DFT results

- H-terminated Ge(111) (one H per surface Ge atom), etch step (*Ge)SiI3 → *GeI + SiI2(g) (SiI2 leaving), 1.25 nm² supercell: r2SCAN+rVV10 length of the new Ge-I bond in the product 2.57 Å